DFT results

We ran scalar-relativistic r2SCAN on an isolated pair of neutral Be and Tc atoms (lowest electronic state found, head-on collision, by centre-of-mass energy) (remark: not checked against measurements; r2SCAN's free Tc atom has a configuration that isn't the lowest in CCSD(T)) and found that its r_min(E = 1 eV) is 1.533 Å, its r_min(E = 3 eV) is 1.422 Å, its r_min(E = 10 eV) is 1.217 Å, its r_min(E = 30 eV) is 0.998 Å and its r_min(E = 100 eV) is 0.757 Å.
We ran scalar-relativistic PBE0 on an isolated pair of neutral Mo and Rh atoms (lowest electronic state found, head-on collision, by centre-of-mass energy) (remark: not checked against measurements) and found that its r_min(E = 1000 eV) is 0.683 Å and its r_min(E = 3000 eV) is 0.4842 Å.
When a pair of neutral As and Br atoms in vacuum (lowest electronic state found, head-on collision, vs. center-of-mass energy) is calculated with scalar-relativistic r2SCAN (remark: not checked against measurements), the r_min(E = 1000 eV) is 0.609 Å and the r_min(E = 3000 eV) is 0.4231 Å.
We ran scalar-relativistic Hartree-Fock on a pair of neutral C and Cd atoms in vacuum (lowest electronic state found, head-on collision, vs. center-of-mass energy) (remark: not checked against measurements) and found that its r_min(E = 1000 eV) is 0.4178 Å and its r_min(E = 3000 eV) is 0.2678 Å.
We ran scalar-relativistic CCSD(T) on a pair of neutral Ne and Sc atoms in vacuum (lowest electronic state found, head-on collision, vs. center-of-mass energy) (remark: not checked against measurements) and found that its r_min(E = 1000 eV) is 0.3946 Å and its r_min(E = 3000 eV) is 0.241 Å.
We ran scalar-relativistic MP2 on a pair of neutral Fe and Kr atoms in vacuum (lowest electronic state found, head-on collision, vs. center-of-mass energy) (remark: not checked against measurements; less sure, as one determinant describes the pair poorly; far from CCSD(T), as second order isn't enough) and found that its r_min(E = 10 eV) is 1.561 Å.
When a pair of neutral Br and Sr atoms in vacuum (lowest electronic state found, head-on collision, vs. center-of-mass energy) is calculated with scalar-relativistic MP2 (remark: not checked against measurements), the r_min(E = 1 eV) is 2.020 Å, the r_min(E = 3 eV) is 1.934 Å, the r_min(E = 10 eV) is 1.746 Å, the r_min(E = 30 eV) is 1.489 Å, the r_min(E = 100 eV) is 1.156 Å and the r_min(E = 300 eV) is 0.875 Å.
When a pair of neutral P and Rb atoms in vacuum (lowest electronic state found, head-on collision, vs. center-of-mass energy) is calculated with scalar-relativistic ωB97M-V (remark: not checked against measurements), the r_min(E = 1000 eV) is 0.521 Å and the r_min(E = 3000 eV) is 0.3428 Å.
When a pair of neutral Be and Ru atoms in vacuum (lowest electronic state found, head-on collision, vs. center-of-mass energy) is calculated with scalar-relativistic ωB97M-V (remark: not checked against measurements), the r_min(E = 1 eV) is 1.467 Å, the r_min(E = 3 eV) is 1.377 Å, the r_min(E = 10 eV) is 1.200 Å, the r_min(E = 30 eV) is 0.985 Å, the r_min(E = 100 eV) is 0.751 Å and the r_min(E = 300 eV) is 0.542 Å.
When an isolated pair of neutral C and Fe atoms (lowest electronic state found, head-on collision, by centre-of-mass energy) is calculated with scalar-relativistic r2SCAN (remark: not checked against measurements), the r_min(E = 1000 eV) is 0.3349 Å and the r_min(E = 3000 eV) is 0.2075 Å.
When a pair of neutral Cl and Y atoms in vacuum (lowest electronic state found, head-on collision, vs. center-of-mass energy) is calculated with scalar-relativistic CCSD(T) (remark: not checked against measurements), the r_min(E = 1 eV) is 1.772 Å, the r_min(E = 3 eV) is 1.712 Å, the r_min(E = 10 eV) is 1.568 Å, the r_min(E = 30 eV) is 1.353 Å, the r_min(E = 300 eV) is 0.796 Å and the r_min(E = 1000 eV) is 0.538 Å.
When a pair of neutral Mg and Ti atoms in vacuum (lowest electronic state found, head-on collision, vs. center-of-mass energy) is calculated with scalar-relativistic PBE0 (remark: not checked against measurements), the r_min(E = 1000 eV) is 0.4193 Å and the r_min(E = 3000 eV) is 0.2637 Å.